Computed values

## tetragonal Th-Ga compound Th<sub>3</sub>Ga<sub>2</sub> (space group P4/mbm, No. 127)
r2SCAN results
remark: the magnetic order is undecided
net magnetic moment μ: 0.25 μB per atom

## alpha-zirconium oxyphosphate
the study of doping limits (r2SCAN, against HSE06's band edges) results
n-type pinning energy below the CBM: 0.74 eV
p-type pinning level E<sub>pin</sub> − E<sub>VBM</sub>: 1.04 eV

## cubic Sr-Cd compound SrCd (space group Pm-3m, No. 221), non-spin-polarized
r2SCAN results
density: 5.03 g/cc
atomization energy per atom: 1.77 eV/atom
DOS at E<sub>F</sub>: 0.688 per eV per atom

## Fe5Co (space group Cmmm), (010) surface
RPBE results
RPBE ΔE<sub>ads</sub>(*O): -0.659 eV